DFT results

When a Cu_Sc center in cubic Sc₂O₃ (Wyckoff 8a site, 6-fold coordinated by O, mean neighbour distance 2.12 Å) is calculated with DD-RSH-CAM (remark: this method missed its lab check on levels), the ZPL of the conduction-band-to-defect transition (initial charge state 0) is 5.14 eV, the Franck–Condon relaxation energy on electron trapping by the 0 charge state is 1.48 eV, the mean phonon energy ħω for electron capture at q = 0 is 70 meV, the lower bound on the Huang–Rhys factor S for electron capture in charge state 0 is 21.1, the classical electron capture barrier for charge state 0 is 2.26 eV and the free-to-bound emission peak (radiative electron capture, initial q = 0) is 3.66 eV.

We ran r²SCAN with HSE06 band edges on a N_O center in paratellurite (TeO₂) (remark: this method missed its lab check on levels) and found that its ZPL of the conduction-band-to-defect transition (initial charge state 0) is 2.87 eV, its Franck–Condon relaxation energy on electron trapping by the 0 charge state is 1.04 eV, its mean phonon energy ħω for electron capture at q = 0 is 44 meV, its lower bound on the Huang–Rhys factor S for electron capture in charge state 0 is 23.5, its classical electron capture barrier for charge state 0 is 0.81 eV and its emission bandwidth at room temperature for electron capture by a center of charge 0 is 0.61 eV.

When a Ruᵢ center in hafnon (HfSiO₄) is calculated with r²SCAN with HSE06 band edges (remark: a lower state may be missing; a charge may not be stable), the E_ZPL (hole capture, initial charge +1) is 3.91 eV, the d_FC (hole capture, initial charge state +1) is 1.80 eV, the mean phonon energy of the q → q + 1 hole-capture transition with q = +1 is 56 meV, the lower limit on the Huang–Rhys factor for hole capture by a center of charge +1 is 31.9, the classical energy barrier for hole capture by multiphonon emission at charge +1 is 0.62 eV and the full width at half maximum of the emission band at room temperature for hole capture at charge +1 is 0.84 eV.

When vanadium on a lattice site in diamond (C) is calculated with r²SCAN with HSE06 band edges (remark: this method missed its lab check on levels), the E_ZPL (hole capture, initial charge -1) is 3.09 eV, the d_FC (hole capture, initial charge state -1) is 0.06 eV and the full width at half maximum of the emission band at room temperature for hole capture at charge -1 is 0.13 eV.

When a Ge_S center in wurtzite CdS [P6₃mc] is calculated with r²SCAN+rVV10 with HSE06 band edges (remark: a charge may not be stable), the ZPL of the conduction-band-to-defect transition (initial charge state +1) is 1.18 eV, the Franck–Condon relaxation energy on electron trapping by the +1 charge state is 0.46 eV, the mean phonon energy ħω for electron capture at q = +1 is 18 meV, the lower bound on the Huang–Rhys factor S for electron capture in charge state +1 is 25.8, the classical electron capture barrier for charge state +1 is 0.29 eV and the emission bandwidth at room temperature for electron capture by a center of charge +1 is 0.37 eV.

When Na on Si's site in 4H-SiC [P63mc] (on the 2a site with 4 C neighbours at a mean 1.88 Å) is calculated with r²SCAN with HSE06 band edges, the E_ZPL (hole capture, initial charge -1) is 1.62 eV, the d_FC (hole capture, initial charge state -1) is 0.34 eV, the mean phonon energy of the q → q + 1 hole-capture transition with q = -1 is 78 meV, the lower limit on the Huang–Rhys factor for hole capture by a center of charge -1 is 4.4, the classical energy barrier for hole capture by multiphonon emission at charge -1 is 1.21 eV and the full width at half maximum of the emission band at room temperature for hole capture at charge -1 is 0.40 eV.

We ran DD-RSH-CAM on a P_O center in alpha-Al₂O₃ (remark: this method missed its lab check on levels) and found that its E_ZPL (hole capture, initial charge -1) is 5.62 eV, its d_FC (hole capture, initial charge state -1) is 1.23 eV, its mean phonon energy of the q → q + 1 hole-capture transition with q = -1 is 88 meV, its lower limit on the Huang–Rhys factor for hole capture by a center of charge -1 is 14.0, its classical energy barrier for hole capture by multiphonon emission at charge -1 is 3.91 eV and its peak emission energy E_em for hole capture at charge -1 (if radiative) is 4.39 eV.

When a Mgᵢ center in YAG (Y₃Al₅O₁₂) [Ia3̄d] is calculated with DD-RSH-CAM (remark: a lower state may be missing; a less sure level; this method missed its lab check on levels), the E_ZPL (hole capture, initial charge +1) is 6.88 eV, the d_FC (hole capture, initial charge state +1) is 1.04 eV, the mean phonon energy of the q → q + 1 hole-capture transition with q = +1 is 63 meV, the lower limit on the Huang–Rhys factor for hole capture by a center of charge +1 is 16.6, the classical energy barrier for hole capture by multiphonon emission at charge +1 is 8.21 eV and the peak emission energy E_em for hole capture at charge +1 (if radiative) is 5.84 eV.

When H on P's site in zinc-blende GaP [F-43m] is calculated with r²SCAN with HSE06 band edges, the ZPL of the conduction-band-to-defect transition (initial charge state +2) is 1.43 eV, the Franck–Condon relaxation energy on electron trapping by the +2 charge state is 0.37 eV, the mean phonon energy ħω for electron capture at q = +2 is 36 meV, the classical electron capture barrier for charge state +2 is 0.75 eV and the emission bandwidth at room temperature for electron capture by a center of charge +2 is 0.35 eV.

We ran r²SCAN with HSE06 band edges on Sb on Zr's site in HfZrO4 [P-1] (an ordered alloy) (remark: this method missed its lab check on levels) and found that its E_ZPL (hole capture, initial charge -1) is 2.89 eV, its d_FC (hole capture, initial charge state -1) is 0.95 eV, its mean phonon energy of the q → q + 1 hole-capture transition with q = -1 is 64 meV, its lower limit on the Huang–Rhys factor for hole capture by a center of charge -1 is 14.9, its classical energy barrier for hole capture by multiphonon emission at charge -1 is 1.00 eV and its full width at half maximum of the emission band at room temperature for hole capture at charge -1 is 0.63 eV.

We ran r²SCAN with HSE06 band edges on a C_In center in ordered In₀.₁₂₅Al₀.₈₇₅N [Cm] (alloy with ordered site occupancies) (remark: a charge may not be stable; this method missed its lab check on levels) and found that its E_ZPL (hole capture, initial charge 0) is 3.80 eV, its d_FC (hole capture, initial charge state 0) is 1.24 eV, its mean phonon energy of the q → q + 1 hole-capture transition with q = 0 is 68 meV, its lower limit on the Huang–Rhys factor for hole capture by a center of charge 0 is 18.1, its classical energy barrier for hole capture by multiphonon emission at charge 0 is 1.33 eV and its full width at half maximum of the emission band at room temperature for hole capture at charge 0 is 0.73 eV.

We ran r²SCAN with HSE06 band edges on Sb on Ga's site in GaAl7N8 [Cm] (an ordered alloy) (remark: an unsure finite-size correction; a charge may not be stable) and found that its E_ZPL (hole capture, initial charge +1) is 3.12 eV, its d_FC (hole capture, initial charge state +1) is 0.99 eV, its mean phonon energy of the q → q + 1 hole-capture transition with q = +1 is 76 meV, its lower limit on the Huang–Rhys factor for hole capture by a center of charge +1 is 13.0, its classical energy barrier for hole capture by multiphonon emission at charge +1 is 1.15 eV and its full width at half maximum of the emission band at room temperature for hole capture at charge +1 is 0.68 eV.

When a Cuᵢ center in tausonite (SrTiO₃) is calculated with DD-RSH-CAM (remark: a lower state may be missing; this method missed its lab check on levels), the E_ZPL (hole capture, initial charge +1) is 3.55 eV, the d_FC (hole capture, initial charge state +1) is 1.58 eV, the mean phonon energy of the q → q + 1 hole-capture transition with q = +1 is 64 meV, the lower limit on the Huang–Rhys factor for hole capture by a center of charge +1 is 24.6, the classical energy barrier for hole capture by multiphonon emission at charge +1 is 0.62 eV and the peak emission energy E_em for hole capture at charge +1 (if radiative) is 1.97 eV.

We ran r²SCAN with HSE06 band edges on a Moᵢ center in CuAu-ordered Ga₀.₅Al₀.₅As [P4̄m2] (alloy with ordered site occupancies) (remark: a lower state may be missing) and found that its ZPL of the conduction-band-to-defect transition (initial charge state +1) is 0.99 eV, its Franck–Condon relaxation energy on electron trapping by the +1 charge state is 0.14 eV, its mean phonon energy ħω for electron capture at q = +1 is 31 meV, its lower bound on the Huang–Rhys factor S for electron capture in charge state +1 is 4.5, its classical electron capture barrier for charge state +1 is 1.31 eV and its emission bandwidth at room temperature for electron capture by a center of charge +1 is 0.21 eV.

We ran HSE06 on a Ru_Nb center in rhombohedral LiNbO₃ [R3c] and found that its E_ZPL (hole capture, initial charge -1) is 2.93 eV, its d_FC (hole capture, initial charge state -1) is 0.91 eV, its mean phonon energy of the q → q + 1 hole-capture transition with q = -1 is 84 meV, its lower limit on the Huang–Rhys factor for hole capture by a center of charge -1 is 10.9, its classical energy barrier for hole capture by multiphonon emission at charge -1 is 1.12 eV and its peak emission energy E_em for hole capture at charge -1 (if radiative) is 2.02 eV.

When F on S's site in 3R-MoS2 [R3m] (on the 3a site with 3 Mo neighbours at a mean 2.40 Å) is calculated with HSE06 (remark: this method missed its lab check on levels), the ZPL of the conduction-band-to-defect transition (initial charge state +1) is 0.84 eV, the Franck–Condon relaxation energy on electron trapping by the +1 charge state is 0.29 eV, the mean phonon energy ħω for electron capture at q = +1 is 18 meV, the lower bound on the Huang–Rhys factor S for electron capture in charge state +1 is 16.7, the classical electron capture barrier for charge state +1 is 0.25 eV and the free-to-bound emission peak (radiative electron capture, initial q = +1) is 0.54 eV.